DFT results

Calculations on Cd₂La₂NSb₂ in I4/mmm with r²SCAN+D3(BJ) yield a N(E) within ~0.2 eV of E_F of 0.364 states/eV per atom.